Relaxed structures from a DFT study of atomic H adsorbed on Rh(211) precovered with 10.1 H per nm²

They can include metastable forms and reference structures, such as a clean host or a free molecule. Learned potentials proposed many of the starting structures, and made any amorphous part.

A slab (H18Rh120), relaxed in rev-vdW-DF2 with the first 60 atoms held:
138
Lattice="13.4753 0 0 -2.6951 13.2031 0 0 0 22.5" pbc="T T F"
Rh 6.738 0 6
Rh -0.27 1.32 6
Rh 6.199 2.641 6
Rh -0.808 3.961 6
Rh 5.66 5.281 6
Rh -1.347 6.601 6
Rh 5.121 7.922 6
Rh -1.887 9.242 6
Rh 4.582 10.562 6
Rh -2.426 11.883 6
Rh 2.156 0.44 6.778
Rh 8.624 1.76 6.778
Rh 1.617 3.081 6.778
Rh 8.085 4.401 6.778
Rh 1.078 5.721 6.778
Rh 7.546 7.042 6.778
Rh 0.539 8.362 6.778
Rh 7.007 9.682 6.778
Rh 0 11.002 6.778
Rh 6.468 12.323 6.778
Rh 11.05 0.88 7.556
Rh 4.043 2.2 7.556
Rh 10.511 3.521 7.556
Rh 3.504 4.841 7.556
Rh 9.972 6.161 7.556
Rh 2.965 7.482 7.556
Rh 9.433 8.802 7.556
Rh 2.426 10.122 7.556
Rh 8.894 11.443 7.556
Rh 1.887 12.763 7.556
Rh 0 0 8.334
Rh 6.468 1.32 8.334
Rh -0.539 2.641 8.334
Rh 5.929 3.961 8.334
Rh -1.078 5.281 8.334
Rh 5.39 6.601 8.334
Rh -1.617 7.922 8.334
Rh 4.851 9.242 8.334
Rh -2.156 10.562 8.334
Rh 4.312 11.883 8.334
Rh 8.894 0.44 9.112
Rh 1.887 1.76 9.112
Rh 8.355 3.081 9.112
Rh 1.347 4.401 9.112
Rh 7.816 5.721 9.112
Rh 0.808 7.042 9.112
Rh 7.277 8.362 9.112
Rh 0.27 9.682 9.112
Rh 6.738 11.002 9.112
Rh -0.269 12.323 9.112
Rh 4.312 0.88 9.89
Rh 10.78 2.2 9.89
Rh 3.773 3.521 9.89
Rh 10.241 4.841 9.89
Rh 3.234 6.161 9.89
Rh 9.702 7.482 9.89
Rh 2.695 8.802 9.89
Rh 9.163 10.122 9.89
Rh 2.156 11.443 9.89
Rh 8.624 12.763 9.89
Rh 13.188 1.318 10.647
Rh 6.181 2.638 10.648
Rh 12.651 3.959 10.643
Rh 5.641 5.278 10.644
Rh 5.106 7.92 10.645
Rh 11.573 9.241 10.644
Rh 4.565 10.561 10.648
Rh 11.035 11.88 10.646
Rh 4.027 13.201 10.645
Rh 12.108 6.599 10.651
Rh 2.126 0.434 11.415
Rh 8.593 1.754 11.407
Rh 1.586 3.074 11.412
Rh 8.053 4.394 11.407
Rh 1.046 5.716 11.407
Rh 7.515 7.036 11.413
Rh 0.508 8.355 11.407
Rh 6.978 9.677 11.415
Rh -0.03 10.997 11.413
Rh 6.437 12.316 11.412
Rh 11.052 0.88 12.184
Rh 4.035 2.198 12.186
Rh 10.517 3.524 12.181
Rh 3.507 4.84 12.183
Rh 9.965 6.16 12.185
Rh 2.972 7.483 12.182
Rh 9.438 8.802 12.184
Rh 2.429 10.123 12.185
Rh 8.898 11.443 12.185
Rh 1.89 12.765 12.184
Rh 6.453 1.305 13.035
Rh 12.902 2.646 13.029
Rh 5.906 3.969 13.034
Rh 12.384 5.266 13.031
Rh 5.361 6.585 13.028
Rh 11.838 7.932 13.035
Rh 4.818 9.236 13.018
Rh 11.292 10.546 13.032
Rh 4.28 11.888 13.034
Rh 10.743 13.195 13.02
Rh 8.877 0.454 13.734
Rh 8.357 3.083 13.724
Rh 1.333 4.414 13.736
Rh 7.801 5.703 13.732
Rh 0.814 7.044 13.723
Rh 0.261 9.666 13.734
Rh 1.864 1.76 13.771
Rh 7.262 8.355 13.775
Rh 6.722 11.004 13.773
Rh -0.286 12.319 13.774
H 6.606 2.724 14.197
H -0.938 6.683 14.195
H 1.091 0.219 14.447
H 0.549 2.886 14.444
H 6.486 6.811 14.444
H 5.949 9.467 14.444
H -1.056 10.767 14.445
H 5.404 12.124 14.446
Rh 4.268 0.867 14.465
Rh 10.721 2.188 14.464
Rh 3.724 3.518 14.466
Rh 10.176 4.826 14.465
Rh 3.177 6.148 14.465
Rh 9.655 7.474 14.466
Rh 2.636 8.792 14.463
Rh 9.126 10.114 14.465
Rh 2.116 11.433 14.465
Rh 8.582 12.758 14.465
H 11.482 0.972 15.493
H 4.401 2.279 15.517
H 10.906 3.601 15.505
H 3.942 4.934 15.494
H 10.323 6.229 15.522
H 3.362 7.563 15.502
H 9.885 8.888 15.487
H 2.863 10.206 15.491
H 9.341 11.54 15.485
H 2.339 12.85 15.487

A slab (H18Rh120), relaxed in rev-vdW-DF2 with the first 60 atoms held:
138
Lattice="13.4753 0 0 -2.6951 13.2031 0 0 0 22.5" pbc="T T F"
Rh 6.738 0 6
Rh -0.27 1.32 6
Rh 6.199 2.641 6
Rh -0.808 3.961 6
Rh 5.66 5.281 6
Rh -1.347 6.601 6
Rh 5.121 7.922 6
Rh -1.887 9.242 6
Rh 4.582 10.562 6
Rh -2.426 11.883 6
Rh 2.156 0.44 6.778
Rh 8.624 1.76 6.778
Rh 1.617 3.081 6.778
Rh 8.085 4.401 6.778
Rh 1.078 5.721 6.778
Rh 7.546 7.042 6.778
Rh 0.539 8.362 6.778
Rh 7.007 9.682 6.778
Rh 0 11.002 6.778
Rh 6.468 12.323 6.778
Rh 11.05 0.88 7.556
Rh 4.043 2.2 7.556
Rh 10.511 3.521 7.556
Rh 3.504 4.841 7.556
Rh 9.972 6.161 7.556
Rh 2.965 7.482 7.556
Rh 9.433 8.802 7.556
Rh 2.426 10.122 7.556
Rh 8.894 11.443 7.556
Rh 1.887 12.763 7.556
Rh 0 0 8.334
Rh 6.468 1.32 8.334
Rh -0.539 2.641 8.334
Rh 5.929 3.961 8.334
Rh -1.078 5.281 8.334
Rh 5.39 6.601 8.334
Rh -1.617 7.922 8.334
Rh 4.851 9.242 8.334
Rh -2.156 10.562 8.334
Rh 4.312 11.883 8.334
Rh 8.894 0.44 9.112
Rh 1.887 1.76 9.112
Rh 8.355 3.081 9.112
Rh 1.347 4.401 9.112
Rh 7.816 5.721 9.112
Rh 0.808 7.042 9.112
Rh 7.277 8.362 9.112
Rh 0.27 9.682 9.112
Rh 6.738 11.002 9.112
Rh -0.269 12.323 9.112
Rh 4.312 0.88 9.89
Rh 10.78 2.2 9.89
Rh 3.773 3.521 9.89
Rh 10.241 4.841 9.89
Rh 3.234 6.161 9.89
Rh 9.702 7.482 9.89
Rh 2.695 8.802 9.89
Rh 9.163 10.122 9.89
Rh 2.156 11.443 9.89
Rh 8.624 12.763 9.89
Rh 13.186 1.318 10.648
Rh 6.18 2.637 10.648
Rh 12.648 3.958 10.649
Rh 5.643 5.279 10.639
Rh 5.101 7.919 10.648
Rh 11.57 9.239 10.648
Rh 4.563 10.56 10.649
Rh 11.033 11.88 10.639
Rh 12.104 6.597 10.653
Rh 4.019 13.199 10.653
Rh 2.122 0.436 11.407
Rh 8.591 1.75 11.412
Rh 1.584 3.076 11.411
Rh 8.052 4.392 11.407
Rh 1.045 5.713 11.412
Rh 7.513 7.038 11.407
Rh 0.506 8.351 11.412
Rh 6.974 9.678 11.411
Rh -0.033 10.993 11.407
Rh 6.435 12.315 11.412
Rh 11.047 0.882 12.183
Rh 4.041 2.198 12.184
Rh 10.51 3.52 12.185
Rh 3.512 4.843 12.179
Rh 9.966 6.159 12.189
Rh 2.962 7.483 12.183
Rh 9.431 8.799 12.184
Rh 2.425 10.121 12.185
Rh 8.902 11.444 12.179
Rh 1.881 12.76 12.189
Rh 5.909 3.986 13.033
Rh 5.382 6.573 13.033
Rh 11.299 10.587 13.033
Rh 10.772 13.175 13.033
Rh 6.436 1.321 13.062
Rh 12.912 2.631 13.062
Rh 12.374 5.275 13.064
Rh 11.826 7.922 13.062
Rh 4.827 9.232 13.062
Rh 4.289 11.877 13.064
Rh 8.905 0.443 13.734
Rh 1.891 1.75 13.729
Rh 8.348 3.093 13.73
Rh 1.369 4.403 13.737
Rh 7.787 5.717 13.705
Rh 0.82 7.044 13.734
Rh 7.281 8.351 13.729
Rh 0.262 9.694 13.73
Rh 6.759 11.005 13.737
Rh -0.298 12.318 13.705
H 7.138 0.09 14.211
H 0.143 1.365 14.204
H 6.588 2.754 14.206
H -0.397 4.035 14.211
H -0.948 6.69 14.211
H 5.533 7.966 14.204
H -1.497 9.357 14.206
H 4.994 10.637 14.211
Rh 4.219 0.854 14.473
Rh 10.692 2.186 14.472
Rh 3.714 3.511 14.464
Rh 10.144 4.827 14.475
Rh 3.18 6.145 14.466
Rh 9.609 7.456 14.473
Rh 2.607 8.787 14.472
Rh 9.104 10.113 14.464
Rh 2.059 11.428 14.474
Rh 8.57 12.747 14.466
H 11.39 0.955 15.524
H 4.354 2.254 15.532
H 10.802 3.586 15.542
H 3.961 4.931 15.483
H 10.268 6.221 15.548
H 3.305 7.556 15.524
H 9.745 8.856 15.532
H 2.717 10.188 15.542
H 9.352 11.533 15.483
H 2.183 12.823 15.548

A slab (H18Rh120), relaxed in rev-vdW-DF2 with the first 60 atoms held:
138
Lattice="13.4753 0 0 -2.6951 13.2031 0 0 0 22.5" pbc="T T F"
Rh 6.738 0 6
Rh -0.27 1.32 6
Rh 6.199 2.641 6
Rh -0.808 3.961 6
Rh 5.66 5.281 6
Rh -1.347 6.601 6
Rh 5.121 7.922 6
Rh -1.887 9.242 6
Rh 4.582 10.562 6
Rh -2.426 11.883 6
Rh 2.156 0.44 6.778
Rh 8.624 1.76 6.778
Rh 1.617 3.081 6.778
Rh 8.085 4.401 6.778
Rh 1.078 5.721 6.778
Rh 7.546 7.042 6.778
Rh 0.539 8.362 6.778
Rh 7.007 9.682 6.778
Rh 0 11.002 6.778
Rh 6.468 12.323 6.778
Rh 11.05 0.88 7.556
Rh 4.043 2.2 7.556
Rh 10.511 3.521 7.556
Rh 3.504 4.841 7.556
Rh 9.972 6.161 7.556
Rh 2.965 7.482 7.556
Rh 9.433 8.802 7.556
Rh 2.426 10.122 7.556
Rh 8.894 11.443 7.556
Rh 1.887 12.763 7.556
Rh 0 0 8.334
Rh 6.468 1.32 8.334
Rh -0.539 2.641 8.334
Rh 5.929 3.961 8.334
Rh -1.078 5.281 8.334
Rh 5.39 6.601 8.334
Rh -1.617 7.922 8.334
Rh 4.851 9.242 8.334
Rh -2.156 10.562 8.334
Rh 4.312 11.883 8.334
Rh 8.894 0.44 9.112
Rh 1.887 1.76 9.112
Rh 8.355 3.081 9.112
Rh 1.347 4.401 9.112
Rh 7.816 5.721 9.112
Rh 0.808 7.042 9.112
Rh 7.277 8.362 9.112
Rh 0.27 9.682 9.112
Rh 6.738 11.002 9.112
Rh -0.269 12.323 9.112
Rh 4.312 0.88 9.89
Rh 10.78 2.2 9.89
Rh 3.773 3.521 9.89
Rh 10.241 4.841 9.89
Rh 3.234 6.161 9.89
Rh 9.702 7.482 9.89
Rh 2.695 8.802 9.89
Rh 9.163 10.122 9.89
Rh 2.156 11.443 9.89
Rh 8.624 12.763 9.89
Rh 13.19 1.318 10.646
Rh 6.183 2.639 10.644
Rh 12.648 3.959 10.648
Rh 5.644 5.278 10.643
Rh 12.109 6.599 10.646
Rh 5.103 7.919 10.647
Rh 11.571 9.24 10.649
Rh 4.568 10.561 10.644
Rh 11.034 11.881 10.643
Rh 4.026 13.201 10.648
Rh 2.126 0.435 11.412
Rh 8.594 1.752 11.411
Rh 1.587 3.075 11.415
Rh 8.055 4.395 11.402
Rh 1.047 5.714 11.412
Rh 7.515 7.037 11.412
Rh 0.507 8.355 11.407
Rh 6.978 9.677 11.415
Rh -0.031 10.996 11.407
Rh 6.439 12.317 11.415
Rh 11.053 0.881 12.185
Rh 4.044 2.201 12.182
Rh 10.514 3.52 12.185
Rh 3.506 4.841 12.182
Rh 9.975 6.164 12.185
Rh 2.966 7.481 12.184
Rh 9.426 8.8 12.185
Rh 2.432 10.123 12.181
Rh 8.9 11.443 12.184
Rh 1.889 12.764 12.184
Rh 6.434 1.328 13.035
Rh 12.902 2.634 13.022
Rh 5.922 3.96 13.003
Rh 12.366 5.286 13.031
Rh 5.359 6.581 13.032
Rh 11.842 7.906 13.036
Rh 4.816 9.233 13.019
Rh 11.298 10.572 13.035
Rh 4.278 11.88 13.02
Rh 10.753 13.187 13.032
Rh 8.328 3.105 13.729
Rh 7.8 5.692 13.73
Rh 0.794 7.055 13.735
Rh 0.273 9.684 13.723
Rh -0.278 12.307 13.734
Rh 8.879 0.446 13.772
Rh 1.876 1.758 13.773
Rh 1.337 4.402 13.773
Rh 7.257 8.352 13.77
Rh 6.724 11 13.774
H -1.476 9.323 14.198
H 1.102 0.208 14.445
H 7.56 1.562 14.444
H 0.558 2.865 14.445
H 0.018 5.522 14.444
H 6.485 6.802 14.444
H 5.944 9.464 14.444
H 5.408 12.114 14.443
Rh 4.274 0.871 14.465
Rh 10.737 2.195 14.464
Rh 3.756 3.517 14.458
Rh 10.18 4.829 14.465
Rh 3.195 6.156 14.466
Rh 9.654 7.465 14.465
Rh 2.636 8.789 14.464
Rh 9.118 10.116 14.466
Rh 2.096 11.432 14.464
Rh 8.587 12.757 14.465
H 11.501 0.98 15.484
H 4.525 2.292 15.473
H 10.922 3.607 15.501
H 3.982 4.945 15.473
H 10.385 6.243 15.503
H 3.399 7.575 15.493
H 9.799 8.869 15.515
H 2.821 10.202 15.503
H 9.346 11.533 15.487
H 2.324 12.846 15.492

A slab (H18Rh120), relaxed in rev-vdW-DF2 with the first 60 atoms held:
138
Lattice="13.4753 0 0 -2.6951 13.2031 0 0 0 22.5" pbc="T T F"
Rh 6.738 0 6
Rh -0.27 1.32 6
Rh 6.199 2.641 6
Rh -0.808 3.961 6
Rh 5.66 5.281 6
Rh -1.347 6.601 6
Rh 5.121 7.922 6
Rh -1.887 9.242 6
Rh 4.582 10.562 6
Rh -2.426 11.883 6
Rh 2.156 0.44 6.778
Rh 8.624 1.76 6.778
Rh 1.617 3.081 6.778
Rh 8.085 4.401 6.778
Rh 1.078 5.721 6.778
Rh 7.546 7.042 6.778
Rh 0.539 8.362 6.778
Rh 7.007 9.682 6.778
Rh 0 11.002 6.778
Rh 6.468 12.323 6.778
Rh 11.05 0.88 7.556
Rh 4.043 2.2 7.556
Rh 10.511 3.521 7.556
Rh 3.504 4.841 7.556
Rh 9.972 6.161 7.556
Rh 2.965 7.482 7.556
Rh 9.433 8.802 7.556
Rh 2.426 10.122 7.556
Rh 8.894 11.443 7.556
Rh 1.887 12.763 7.556
Rh 0 0 8.334
Rh 6.468 1.32 8.334
Rh -0.539 2.641 8.334
Rh 5.929 3.961 8.334
Rh -1.078 5.281 8.334
Rh 5.39 6.601 8.334
Rh -1.617 7.922 8.334
Rh 4.851 9.242 8.334
Rh -2.156 10.562 8.334
Rh 4.312 11.883 8.334
Rh 8.894 0.44 9.112
Rh 1.887 1.76 9.112
Rh 8.355 3.081 9.112
Rh 1.347 4.401 9.112
Rh 7.816 5.721 9.112
Rh 0.808 7.042 9.112
Rh 7.277 8.362 9.112
Rh 0.27 9.682 9.112
Rh 6.738 11.002 9.112
Rh -0.269 12.323 9.112
Rh 4.312 0.88 9.89
Rh 10.78 2.2 9.89
Rh 3.773 3.521 9.89
Rh 10.241 4.841 9.89
Rh 3.234 6.161 9.89
Rh 9.702 7.482 9.89
Rh 2.695 8.802 9.89
Rh 9.163 10.122 9.89
Rh 2.156 11.443 9.89
Rh 8.624 12.763 9.89
Rh 13.188 1.318 10.639
Rh 12.648 3.958 10.649
Rh 5.643 5.278 10.64
Rh 5.102 7.919 10.648
Rh 11.57 9.239 10.65
Rh 4.562 10.56 10.649
Rh 11.031 11.88 10.648
Rh 4.023 13.2 10.65
Rh 6.175 2.636 10.652
Rh 12.105 6.598 10.653
Rh 2.123 0.432 11.406
Rh 8.591 1.751 11.411
Rh 1.584 3.076 11.406
Rh 8.052 4.39 11.406
Rh 1.045 5.715 11.411
Rh 7.512 7.037 11.407
Rh 0.506 8.353 11.413
Rh 6.974 9.678 11.412
Rh -0.033 10.994 11.412
Rh 6.435 12.317 11.412
Rh 11.058 0.882 12.179
Rh 4.036 2.196 12.187
Rh 10.509 3.521 12.184
Rh 3.512 4.842 12.18
Rh 9.966 6.159 12.189
Rh 2.962 7.482 12.183
Rh 9.431 8.801 12.185
Rh 2.424 10.123 12.184
Rh 8.892 11.44 12.182
Rh 1.886 12.761 12.185
Rh 13.456 0.026 13.033
Rh 12.933 2.613 13.035
Rh 5.909 3.985 13.035
Rh 5.381 6.572 13.033
Rh 6.441 1.321 13.063
Rh 12.373 5.268 13.063
Rh 11.83 7.916 13.063
Rh 4.823 9.231 13.06
Rh 11.288 10.564 13.06
Rh 4.289 11.88 13.063
Rh 8.914 0.448 13.737
Rh 1.865 1.759 13.704
Rh 8.354 3.094 13.729
Rh 1.362 4.389 13.732
Rh 7.787 5.714 13.705
Rh 0.82 7.039 13.734
Rh 7.275 8.348 13.73
Rh 0.273 9.685 13.735
Rh 6.749 11.006 13.734
Rh -0.276 12.338 13.729
H 7.146 0.092 14.21
H 6.594 2.757 14.205
H -0.391 4.007 14.205
H -0.944 6.671 14.211
H 5.526 7.966 14.204
H -1.492 9.329 14.211
H 4.988 10.635 14.21
H -2.034 12.001 14.204
Rh 4.218 0.867 14.473
Rh 10.723 2.187 14.464
Rh 3.709 3.508 14.466
Rh 10.146 4.827 14.473
Rh 3.176 6.141 14.465
Rh 9.607 7.456 14.475
Rh 2.61 8.785 14.474
Rh 9.075 10.101 14.472
Rh 2.065 11.427 14.473
Rh 8.567 12.757 14.465
H 11.507 0.976 15.483
H 4.36 2.263 15.538
H 10.823 3.592 15.532
H 3.934 4.922 15.494
H 10.267 6.221 15.549
H 3.303 7.55 15.525
H 9.721 8.853 15.544
H 2.743 10.189 15.536
H 9.232 11.506 15.525
H 2.176 12.827 15.543

A slab (H19Rh120), relaxed in rev-vdW-DF2 with the first 60 atoms held:
139
Lattice="13.4753 0 0 -2.6951 13.2031 0 0 0 22.5" pbc="T T F"
Rh 6.738 0 6
Rh -0.27 1.32 6
Rh 6.199 2.641 6
Rh -0.808 3.961 6
Rh 5.66 5.281 6
Rh -1.347 6.601 6
Rh 5.121 7.922 6
Rh -1.887 9.242 6
Rh 4.582 10.562 6
Rh -2.426 11.883 6
Rh 2.156 0.44 6.778
Rh 8.624 1.76 6.778
Rh 1.617 3.081 6.778
Rh 8.085 4.401 6.778
Rh 1.078 5.721 6.778
Rh 7.546 7.042 6.778
Rh 0.539 8.362 6.778
Rh 7.007 9.682 6.778
Rh 0 11.002 6.778
Rh 6.468 12.323 6.778
Rh 11.05 0.88 7.556
Rh 4.043 2.2 7.556
Rh 10.511 3.521 7.556
Rh 3.504 4.841 7.556
Rh 9.972 6.161 7.556
Rh 2.965 7.482 7.556
Rh 9.433 8.802 7.556
Rh 2.426 10.122 7.556
Rh 8.894 11.443 7.556
Rh 1.887 12.763 7.556
Rh 0 0 8.334
Rh 6.468 1.32 8.334
Rh -0.539 2.641 8.334
Rh 5.929 3.961 8.334
Rh -1.078 5.281 8.334
Rh 5.39 6.601 8.334
Rh -1.617 7.922 8.334
Rh 4.851 9.242 8.334
Rh -2.156 10.562 8.334
Rh 4.312 11.883 8.334
Rh 8.894 0.44 9.112
Rh 1.887 1.76 9.112
Rh 8.355 3.081 9.112
Rh 1.347 4.401 9.112
Rh 7.816 5.721 9.112
Rh 0.808 7.042 9.112
Rh 7.277 8.362 9.112
Rh 0.27 9.682 9.112
Rh 6.738 11.002 9.112
Rh -0.269 12.323 9.112
Rh 4.312 0.88 9.89
Rh 10.78 2.2 9.89
Rh 3.773 3.521 9.89
Rh 10.241 4.841 9.89
Rh 3.234 6.161 9.89
Rh 9.702 7.482 9.89
Rh 2.695 8.802 9.89
Rh 9.163 10.122 9.89
Rh 2.156 11.443 9.89
Rh 8.624 12.763 9.89
Rh 13.192 1.319 10.645
Rh 6.185 2.64 10.646
Rh 12.652 3.96 10.645
Rh 5.646 5.279 10.645
Rh 12.113 6.6 10.643
Rh 5.104 7.919 10.646
Rh 11.572 9.24 10.647
Rh 4.569 10.561 10.644
Rh 11.035 11.881 10.642
Rh 4.027 13.201 10.647
Rh 2.126 0.434 11.413
Rh 8.595 1.755 11.415
Rh 1.588 3.075 11.416
Rh 8.057 4.396 11.416
Rh 1.048 5.715 11.413
Rh 7.517 7.036 11.416
Rh 0.508 8.356 11.408
Rh 6.979 9.677 11.416
Rh -0.03 10.996 11.408
Rh 6.44 12.318 11.415
Rh 11.056 0.881 12.185
Rh 4.046 2.201 12.186
Rh 10.516 3.522 12.185
Rh 3.507 4.841 12.186
Rh 9.977 6.164 12.184
Rh 2.967 7.481 12.185
Rh 9.428 8.801 12.185
Rh 2.433 10.124 12.183
Rh 8.901 11.442 12.183
Rh 1.89 12.764 12.185
Rh 6.434 1.314 13.024
Rh 12.903 2.634 13.021
Rh 5.895 3.955 13.024
Rh 12.366 5.287 13.032
Rh 5.354 6.594 13.023
Rh 11.845 7.906 13.035
Rh 4.816 9.236 13.02
Rh 11.3 10.573 13.035
Rh 4.28 11.877 13.021
Rh 10.754 13.187 13.031
Rh 0.794 7.056 13.735
Rh 0.275 9.684 13.724
Rh -0.277 12.306 13.735
Rh 8.885 0.44 13.772
Rh 1.873 1.755 13.775
Rh 8.345 3.08 13.773
Rh 1.333 4.402 13.775
Rh 7.805 5.721 13.774
Rh 7.261 8.359 13.771
Rh 6.729 11.001 13.774
H -1.474 9.326 14.199
H 1.101 0.208 14.446
H 7.567 1.545 14.447
H 0.558 2.865 14.447
H 7.03 4.185 14.447
H 0.016 5.522 14.447
H 6.485 6.821 14.448
H 5.947 9.47 14.446
H 5.414 12.11 14.445
Rh 4.272 0.869 14.468
Rh 10.747 2.194 14.466
Rh 3.735 3.513 14.467
Rh 10.209 4.836 14.466
Rh 3.192 6.156 14.468
Rh 9.664 7.469 14.467
Rh 2.637 8.788 14.466
Rh 9.123 10.119 14.467
Rh 2.097 11.432 14.466
Rh 8.593 12.756 14.467
H 11.5 0.973 15.492
H 4.491 2.286 15.491
H 10.96 3.611 15.493
H 3.947 4.937 15.492
H 10.429 6.255 15.491
H 3.392 7.573 15.5
H 9.787 8.874 15.525
H 2.81 10.2 15.51
H 9.353 11.534 15.491
H 2.319 12.845 15.499

A slab (H19Rh120), relaxed in rev-vdW-DF2 with the first 60 atoms held:
139
Lattice="13.4753 0 0 -2.6951 13.2031 0 0 0 22.5" pbc="T T F"
Rh 6.738 0 6
Rh -0.27 1.32 6
Rh 6.199 2.641 6
Rh -0.808 3.961 6
Rh 5.66 5.281 6
Rh -1.347 6.601 6
Rh 5.121 7.922 6
Rh -1.887 9.242 6
Rh 4.582 10.562 6
Rh -2.426 11.883 6
Rh 2.156 0.44 6.778
Rh 8.624 1.76 6.778
Rh 1.617 3.081 6.778
Rh 8.085 4.401 6.778
Rh 1.078 5.721 6.778
Rh 7.546 7.042 6.778
Rh 0.539 8.362 6.778
Rh 7.007 9.682 6.778
Rh 0 11.002 6.778
Rh 6.468 12.323 6.778
Rh 11.05 0.88 7.556
Rh 4.043 2.2 7.556
Rh 10.511 3.521 7.556
Rh 3.504 4.841 7.556
Rh 9.972 6.161 7.556
Rh 2.965 7.482 7.556
Rh 9.433 8.802 7.556
Rh 2.426 10.122 7.556
Rh 8.894 11.443 7.556
Rh 1.887 12.763 7.556
Rh 0 0 8.334
Rh 6.468 1.32 8.334
Rh -0.539 2.641 8.334
Rh 5.929 3.961 8.334
Rh -1.078 5.281 8.334
Rh 5.39 6.601 8.334
Rh -1.617 7.922 8.334
Rh 4.851 9.242 8.334
Rh -2.156 10.562 8.334
Rh 4.312 11.883 8.334
Rh 8.894 0.44 9.112
Rh 1.887 1.76 9.112
Rh 8.355 3.081 9.112
Rh 1.347 4.401 9.112
Rh 7.816 5.721 9.112
Rh 0.808 7.042 9.112
Rh 7.277 8.362 9.112
Rh 0.27 9.682 9.112
Rh 6.738 11.002 9.112
Rh -0.269 12.323 9.112
Rh 4.312 0.88 9.89
Rh 10.78 2.2 9.89
Rh 3.773 3.521 9.89
Rh 10.241 4.841 9.89
Rh 3.234 6.161 9.89
Rh 9.702 7.482 9.89
Rh 2.695 8.802 9.89
Rh 9.163 10.122 9.89
Rh 2.156 11.443 9.89
Rh 8.624 12.763 9.89
Rh 6.724 0 10.645
Rh 13.19 1.317 10.649
Rh 12.653 3.958 10.647
Rh 5.645 5.279 10.643
Rh 12.111 6.6 10.647
Rh 5.105 7.92 10.644
Rh 11.572 9.24 10.646
Rh 4.564 10.56 10.646
Rh 6.183 2.637 10.65
Rh 11.031 11.882 10.654
Rh 2.131 0.435 11.411
Rh 8.603 1.755 11.414
Rh 1.587 3.072 11.418
Rh 8.055 4.393 11.413
Rh 1.048 5.715 11.416
Rh 7.516 7.036 11.404
Rh 0.508 8.356 11.413
Rh 6.975 9.678 11.416
Rh -0.033 11.001 11.415
Rh 6.437 12.317 11.413
Rh 11.053 0.878 12.191
Rh 4.045 2.201 12.189
Rh 10.514 3.521 12.186
Rh 3.507 4.841 12.182
Rh 9.975 6.161 12.185
Rh 2.967 7.482 12.181
Rh 9.434 8.805 12.185
Rh 2.427 10.123 12.182
Rh 8.882 11.441 12.19
Rh 1.89 12.766 12.185
Rh 13.447 0.008 13.029
Rh 6.442 1.308 13.027
Rh 12.906 2.627 13.033
Rh 5.895 3.968 13.034
Rh 12.361 5.276 13.023
Rh 5.382 6.601 13.002
Rh 11.827 7.925 13.031
Rh 4.818 9.232 13.04
Rh 11.299 10.541 13.032
Rh 4.295 11.877 12.995
Rh 8.853 0.429 13.75
Rh 7.787 5.745 13.73
Rh 7.26 8.336 13.732
Rh 0.263 9.696 13.736
Rh 1.857 1.763 13.755
Rh 8.339 3.08 13.773
Rh 1.339 4.401 13.773
Rh 0.798 7.044 13.772
Rh 6.69 10.99 13.75
Rh -0.278 12.3 13.752
H -2.025 11.951 14.198
H 7.024 4.201 14.442
H 0.019 5.509 14.443
H -0.52 8.164 14.443
Rh 4.3 0.879 14.476
H 7.543 1.547 14.458
Rh 10.742 2.203 14.468
H 0.546 2.864 14.46
Rh 3.744 3.526 14.468
Rh 10.195 4.836 14.464
Rh 3.217 6.162 14.457
Rh 9.64 7.468 14.464
Rh 2.661 8.795 14.465
H 5.931 9.435 14.454
Rh 9.118 10.098 14.468
Rh 2.126 11.425 14.46
Rh 8.589 12.755 14.479
H 2.541 0.503 14.946
H 6.829 12.392 14.961
H 2.424 12.858 15.447
H 11.559 0.99 15.458
H 4.573 2.32 15.453
H 10.979 3.624 15.478
H 4.004 4.946 15.469
H 10.374 6.245 15.504
H 3.436 7.583 15.479
H 9.867 8.885 15.495
H 2.909 10.219 15.477
H 9.323 11.513 15.494
